Simulation summary

the gas-phase dissociative electron attachment e⁻ + GeH2F → GeH2⁻ + F
functional: ωB97M-V//ωB97X-D3(BJ)
remark: not checked against measurements
minimum energy thermochemically required for the reaction at 0 K: 3.13 eV

Ru(0001), with a quarter layer of O in hcp hollows (2×2), C atom (in C10H9Ru; bonded to H, 2 C and Ru; one of 8 alike) of the adsorbed product of the step RuCp2 → C10H9Ru* + H* (RuCp2 dissociates at a C-H bond of a ring), coverage 0.99 per nm²
functional: r²SCAN ΔSCF on r²SCAN+rVV10 geometries
remark: not checked against measurements; the product may have lower forms
initial-state part of the C 1s shift (relative to C bonded to H, 2 C and Ru in gaseous RuCp2, after adding the adsorbate-free surface's work function): 1.44 eV

Al7BN8 (space group Cm), Ge on B's site, an ordered alloy
functional: HSE06
remark: the host's gap may be too narrow; this method missed its lab check
transition level (+/-) above Ev: 3.93 eV
transition level (+/-) below Ec: 1.13 eV

gas-phase reaction TaEtCl4 → TaEtCl3 + Cl
functional: a collision-limit estimate on r²SCAN-D4//PBE0-D3(BJ)
remark: not checked against measurements
maximum possible log10 k∞ at 200 °C, k∞ in s⁻¹: -25.0
maximum possible log10 k∞ at 300 °C, k∞ in s⁻¹: -17.6
maximum possible log10 k∞ at 400 °C, k∞ in s⁻¹: -12.4

Cl-terminated Ge(100)-(2×1) (one Cl per dimer atom), etch step (*Ge)2(*GeCl)GeCl + H2O(g) + H2O(g) → (*Ge)2(*GeCl)Ge(OH) + HCl(g) + H2O(g) (H2O replacing Cl, with a second H2O as the proton's relay), in-plane cell area of 1.28 nm²
functional: HSE06-D3(BJ)//r²SCAN+rVV10
remark: not checked against measurements
combined adsorption energy E_ads of both molecules in the pre-reaction complex (negative if favourable): -0.92 eV
ΔE_rxn with reactants and products at infinite separation: 0.63 eV
reaction energy from separated reactants to adsorbed products: -0.13 eV
E_des (both gaseous products together): 0.77 eV

Si (space group Fd-3m), interstitial Cr at the 90° Shockley partial, Burgers vector 1/6⟨112⟩, line along ⟨110⟩, glide plane (111), core structure: glide set, with the single-period reconstruction, one defect per 15.4 Å of line
functional: r²SCAN
remark: not checked against measurements
core-site defect level (+1/0) above bulk Ev: 0.41 eV
+1/0 charge-state transition energy in the bulk crystal, away from the dislocation, referenced to the bulk valence band edge: 0.71 eV

a parallel bilayer of SnS2 on HfS2 sliding from AbC AbC to AbC BcA stacking, sites lettered from the bottom, anions in capitals, strained to a common lattice
functional: rev-vdW-DF2
remark: not checked against measurements
lattice constant: 3.645 Å
change in the electrostatic potential discontinuity, top-side minus bottom-side vacuum: -24.4 mV
magnitude of ΔP_2D/2 on switching (out-of-plane dipole per unit area): 0.108 pC/m

amorphous 1:1:2 indium-gallium-zinc oxide, Zn atom (bonded to 4 O at 1.91 to 2.05 Å), defect-free, melt-quenched sample 5
functional: r²SCAN
remark: such values missed their lab check; a learned potential made the glass; the sign means little, as η is near 1
⁶⁷Zn quadrupolar coupling constant C_Q: -10.3 MHz
quadrupolar asymmetry: 0.92

amorphous Ta2O5 with 4.7 OH per nm², reaction O-H* + Ru(dmbd)(CO)3 → O-Ru(CO)3(dmbd·H)* (Ru(dmbd)(CO)3 = tricarbonyl(2,3-dimethylbutadiene)ruthenium), 1.27 nm² cell, gas at 10 Pa
functional: transition-state theory on HSE06-D3(BJ)//r²SCAN+rVV10
remark: r2SCAN+rVV10 missed its lab check on sticking probabilities; a lower path may exist; one patch of a glass that a learned potential made; the slab has a lower form
Arrhenius activation energy of the surface reaction starting from the adsorbed state at 250 °C: 0.84 eV
log10 of the rate constant from the adsorbed state in s⁻¹ at 250 °C: 3.8
log10(k_rev/s⁻¹) at 250 °C: 5.9
log10(forward TOF / s⁻¹) at 250 °C, without the back reaction: 1.5

gas-phase dissociative electron attachment e⁻ + HCOOMe → OCH3⁻ + HCO, parent molecule: methyl formate
functional: PBE0-D3(BJ)//ωB97X-D3(BJ)
remark: not checked against measurements
minimum energy thermochemically required for the reaction at 0 K: 2.77 eV

RuO₄/Al-terminated RuAl(100) with an Ru precoverage of 22.3 nm⁻², A = 1.07 nm²
functional: RPBE//rev-vdW-DF2
remark: the same calculation in rev-vdW-DF2 missed its lab check on clean surfaces; the program warned about an electronic state; it may split as it lands; the surface itself rearranges; the layer is metastable
change in adsorbate binding energy from the clean surface (positive = weakened, negative = strengthened): -0.43 eV

wurtzite AlN doped with 33.3% Y on the cation sites, relaxed lattice parameters and positions (zero stress), one Al₃₂Y₁₆N₄₈ SQS, no configurational averaging
functional: PBEsol
stiffened longitudinal acoustic velocity along c: 7.77 km/s

monoclinic AlCu (space group C2/m), V_{Cu} defect, Cu site, Wyckoff position 4i, nearest neighbor Al at 2.38 Å, β = 125°
functional: RPBE + defect scattering theory
remark: not checked against measurements
average residual resistivity per at.% over crystal directions, dilute limit: 3.00 μΩ cm per at.%

SiBr2I2 adsorbed on Si-terminated TiSi(210) (axes b < c < a)
functional: detailed balance with unit sticking on optB88-vdW//rev-vdW-DF2
remark: the same calculation in rev-vdW-DF2 missed its lab check on binding energies; an adsorbate has partly split; some starts fell apart, so it may be short-lived
log10 of the rate constant for desorption in s⁻¹ at 200 °C: -6.3
log10 of the rate constant for desorption in s⁻¹ at 300 °C: -2.3
log10 of the rate constant for desorption in s⁻¹ at 400 °C: 0.5

the reactant complex of the gas-phase ligand exchange Ru(CH3)Cp(CO)2 + AlH3 → RuH(CH3)(CO)2 + AlH2Cp, singlet
functional: r²SCAN-D4//ωB97X-D3(BJ)
remark: not checked against measurements
H_rel (298 K, separated reactants as zero): -45.2 kJ/mol

gaseous SnH(NMe2)⁺, doublet, cation of: (dimethylamido)hydridotin
functional: ωB97X-D3(BJ)
Hirshfeld partial charge on tin: 0.67 e
partial charge (Hirshfeld) of the lone H on central Sn: -0.09 e
q_Hirshfeld(NMe2): 0.42 e
Hirshfeld atomic spin population of tin: 0.04
Hirshfeld spin population of the monatomic H ligand on the central Sn: 0.03
spin population (Hirshfeld) on N(CH3)2: 0.93

a-InGaZnO₄, O atom (bonded to 2 In and 2 Zn; 3.17 Å from the defect) at interstitial H (charge +1; as a hydroxyl; nearest metals Ga at 2.5 Å, In at 2.7 Å, In at 2.8 Å, Ga at 3.1 Å and In at 3.1 Å)
functional: LAK on r²SCAN geometries
remark: such values missed their lab check; a learned potential made the glass
C_Q(¹⁷O): -2.98 MHz

D019 Ni₃Sn, Fuchs–Sondheimer p = 0, no grain-boundary scattering, averaged over orientations
functional: r²SCAN + spin-orbit coupling + a Boltzmann size-effect model
remark: not checked against measurements; its bulk resistivity comes from a calculation that missed its lab check
thin-film resistivity at 295 K and 5 nm thickness: 30.3 micro-ohm cm
thin-film resistivity at 295 K and 10 nm thickness: 22.6 micro-ohm cm
thin-film resistivity at 295 K and 20 nm thickness: 18.3 micro-ohm cm
thin-film resistivity at 295 K and 50 nm thickness: 15.7 micro-ohm cm

α-Al₂O₃, Cr_{Al} defect, total magnetic moment 3 μB for q = 0 and 4 μB for q = -1
functional: HSE06
remark: such values missed their lab check
Franck–Condon energy EFC in final charge state 0, from the ground-state geometry of initial charge state -1: 1.63 eV
Huang–Rhys factor S for relaxation in charge state 0 from the geometry of charge state -1: 23
accepting-mode phonon energy ħΩ for charge state 0, along the 0/-1 configuration coordinate: 64 meV
Franck–Condon energy EFC in final charge state -1, from the ground-state geometry of initial charge state 0: 1.66 eV
Huang–Rhys factor S for relaxation in charge state -1 from the geometry of charge state 0: 25
accepting-mode phonon energy ħΩ for charge state -1, along the 0/-1 configuration coordinate: 59 meV

organosilicate glass (SiCOH) with one methyl group to each Si (modelled as Si22C22O33H66), one CH4 molecule, at one cell's lowest site, centred 2.64 Å from the nearest atom of the undisturbed glass, closest contact H to H 2.31 Å
functional: r²SCAN on r²SCAN+rVV10 geometries
remark: not checked against measurements; the glass is a bond-switching model
E_sol (vs. free gas, < 0 if bound): -0.04 eV

wurtzite GaN, (Al_{Ga}–Nᵢ) defect complex, charge +1, spin 1, about Cs symmetry, nucleus: N with 1 N at 1.26 Å, 1 Al at 1.90 Å and 1 Ga at 1.98 Å, part of the defect, 1.26 Å from the atom with the most spin
functional: r²SCAN on HSE06 geometries
remark: in a test radical the isotropic part was over 25% off the all-electron value
a_iso(¹⁴N): 21.0 MHz
nitrogen-14 anisotropic hyperfine parameter (A∥ − a)/2: 12.1 MHz

4H-SiC (space group P63mc), Ta on C's site, 4H polytype, quasi-cubic (k) C site, charge +1, Ta relaxed off the site, no free-carrier scattering, 1e20 defects/cm³
functional: PBEsol (partly with r²SCAN force constants) + T-matrix and Boltzmann transport
remark: the same calculation in r2SCAN missed its lab check on dopants that give free carriers; the defect's scattering is probably a little low; from a small supercell, whose images affect the defect strongly
lattice thermal conductivity perpendicular to the c axis at 300 K: 97.3 W/(m·K)
lattice thermal conductivity along the c axis at 300 K: 90.9 W/(m·K)

Sb in place of one Ni atom 2.1 Å below the Al/Ni-terminated NiAl(110) surface
functional: r²SCAN+rVV10 on rescaled rev-vdW-DF2 geometries
remark: the same calculation in rev-vdW-DF2 missed its lab check on pure metals; metastable, as a structure with a displaced host atom lies over 1 eV lower
reaction energy for substituting Sb for Ni, consuming SbH₃(g) and releasing 3/2 H₂(g) and ferromagnetic Ni(s): 2.05 eV
solute segregation energy (zero at the corresponding site 4.2 Å deep, negative where this site is more stable): -0.97 eV

GaAs (F-43m) with Cd on 1.56% of the Ga sites (3.4×10²⁰ cm⁻³), periodic array of neutral dopants, at the undoped r2SCAN lattice, no spin-orbit coupling
functional: TASK on r²SCAN geometries
remark: the same calculation in HSE06 missed its lab check
upward shift of the absorption onset energy: 0.223 eV
hole conductivity effective mass: 0.410 m_e
unscreened free-carrier plasma energy: 1.07 eV